First-principles data

We ran PBEsol on Si3Ge3N8 in R3 (+4.5% uniaxial strain along [0001]) and found that its average transverse strain is -0.911 %.
We ran Stillinger-Weber (force field) on a sheet of WSeTe (+2.25% uniaxial strain along a shortest lattice vector, other dimensions held) and found that its wavenumber of the lowest-lying optical phonon at the Brillouin zone centre (negative if imaginary) is 130.2 cm-1.